Computed values

With r2SCAN+rVV10, we obtain for Fm-3m ZrN(100) on P21 HfZrO4(001) [ferroelectric hafnia (100)] a shortest distance across of 2.09 Å and an interface dipole of -1.93 eV.

Calculations on β-Ga2O3(001) with a Zr overlayer with r²SCAN yield an interface energy of -4.98 J/m².

Calculations on Sr(111) on C(111) (diamond structure) with r2SCAN+rVV10 yield a spacing of 2.22 Å.

With HSE06 + spin-orbit coupling, we obtain for the Cd0.6875Mg0.3125S0.4375Se0.5625/CdS interface grown on InP(001) an electron barrier from the first layer into the second of -0.294 eV, a hole barrier from the first layer into the second of 0.189 eV, a calculated first layer's gap of 2.197 eV and a calculated second layer's gap of 2.092 eV.